Computed values

Within HSE, a substitutional osmium impurity at the hafnium site (OsHf) in monoclinic hafnium(IV) oxide (P2<sub>1</sub>/c) (charge +1, spin 3/2, about C1 symmetry, nucleus: O with 1 Os at 2.05 Å and 3 Hf at 2.18 to 2.33 Å, 2.05 Å from the atom with the most spin) is found to have a ¹⁷O HFC principal value A<sub>ii</sub> (lowest in magnitude) of 1.63 MHz, an intermediate-magnitude principal value of the ¹⁷O hyperfine tensor of -5.53 MHz, a ¹⁷O HFC principal value A<sub>ii</sub> (greatest in magnitude) of -8.17 MHz and a core-polarization contribution to the ¹⁷O isotropic hyperfine coupling constant of 3.00 MHz.

Within PBEsol on HSE06 geometries, an arsenic–fluorine defect pair (AsN–FN) in gallium mononitride (charge +1, spin 1/2, about C1 symmetry, nucleus: Ga with 2 N at 1.92 Å and 1 As at 2.28 Å, with the most spin) (remark: this charge is never the stable one; the isotropic part lacks core polarization) is found to have a gallium-69 contact hyperfine constant of 1169 MHz and a b(⁶⁹Ga) (axial hf term, A∥ = a + 2b) of 75.9 MHz.

Within RPBE on r2SCAN geometries, lanthanum diffusing by the vacancy mechanism in hexagonal tantalum disilicide (P6<sub>2</sub>22) (Si-site substitutional–vacancy pair, vacancy also on the Si site) (remark: not checked against measurements; activation energies built on it missed their lab check) is found to have a migration barrier E<sub>m</sub> (∥ [001]) of 2.86 eV, an upper bound on the 3D migration barrier of 3.33 eV and a maximum saddle-point energy of the dopant-moving jumps, with the lowest dopant–vacancy pair as zero of 2.85 eV.

Within GGA-PBEsol, N at the Cu(111)/Ti(0001) coincidence interface (one solute atom per 0.66 nm², with Ti strained -0.6% and -0.6% to fit a 4:3 surface-cell match at 30° rotation) (remark: the same calculation in r2SCAN missed its lab check; an idealized interface, with no sites tried inside the Ti; a lower, rearranged form isn't counted; the conductor would break within itself first) is found to have a Rice-Wang ΔW<sub>sep</sub> per solute, solute retained on the cleaved Cu surface (< 0 embrittling) of 3.18 eV.

A gallium–zirconium defect pair (GaAl–ZrAl) in alpha-aluminum(III) oxide (charge 0, spin 1/2, about C1 symmetry, nucleus: Ga with 6 O at 1.89 to 2.08 Å, part of the defect, 2.85 Å from the atom with the most spin) was studied in PBEsol on HSE06 geometries (remark: this charge is never the stable one), where its nuclear quadrupole coupling constant (NQCC) of gallium-69 equals 12.4 MHz and its ∫(ρ↑ − ρ↓) dV over the atom's Voronoi cell equals 0.003 electrons.

Within harmonic transition-state theory on rev-vdW-DF2, Cl abstraction from adsorbed SiCl<sub>3</sub>N(C(CH<sub>3</sub>)(NCH(CH<sub>3</sub>)<sub>2</sub>))(CH(CH<sub>3</sub>)<sub>2</sub>) to give adsorbed SiCl<sub>2</sub>N(C(CH<sub>3</sub>)(NCH(CH<sub>3</sub>)<sub>2</sub>))(CH(CH<sub>3</sub>)<sub>2</sub>) and adsorbed Cl on the Ni/Si-terminated NiSi(010) surface (axes b < a < c) (remark: this method missed its lab check on barriers) is found to have a log10 k<sub>b</sub> (s⁻¹ per site, unit coverages) at 300 °C of -4.7 and a log10 of the reactive sticking probability at 300 °C of -1.3.

A substitutional rhodium atom (RhC) in diamond (carbon) (charge 0, spin 1/2, about C3v symmetry, nucleus: C with 4 C at 1.48 to 1.55 Å, 4.34 Å from the atom with the most spin, mean of 3 alike) was studied in r2SCAN on HSE06 geometries, where its ∫(ρ↑ − ρ↓) dV over the atom's Voronoi cell equals 0.016 electrons.

Within PBEsol on r2SCAN+rVV10 geometries, a vacuum-separated Hf<sub>0.5</sub>Zr<sub>0.5</sub>O<sub>2</sub> (001) slab containing 6 cation layers and constructed from the monoclinic structure (space group P21/c) (Hf and Zr alternating by plane, 2×1 in-plane cell, bare surfaces, substitutional Ba on Hf (1) and O vacancies (1) per 53 Å² cell, dopants in the outermost cation layer at the face with the lower undoped vacuum level) (remark: the same calculation in r2SCAN+rVV10 missed its lab check; includes a lasting rearrangement of the host) is found to have a Ba segregation energy relative to the film center, negative if favourable of -3.147 eV per Ba.